Calculated properties

dehydrated amorphous SiO2 with 1.4 free OH groups per nm² and strained, exposed Si atoms, reaction [C6H5N]H* + MoCl5 → [C6H5N]MoCl4* + HCl at a full inhibitor layer of aniline (bound by aniline → C6H6N* + H*; 1.4 per nm²), 1.45 nm² supercell, gas pressure 10 Pa by transition-state theory on optB88-vdW//r2SCAN+rVV10 (remark: not checked against measurements; one patch of a glass that a learned potential made; the slab has a lower form; with estimated vibrations) -> activation energy of the reaction from the adsorbed state, from the local Arrhenius slope at 400 °C 1.67 eV, log10 k_fwd (k_fwd in s⁻¹, adsorbed reactant) at 400 °C 1.1, log10 of the reverse rate constant in s⁻¹ at 400 °C 4.9, −k_B d ln k_des/d(1/T) of the gaseous product at 400 °C 0.47 eV, base-10 logarithm of the product desorption rate constant in s⁻¹ at 400 °C 11.6, log10 of the reactive sticking coefficient at 400 °C -8.1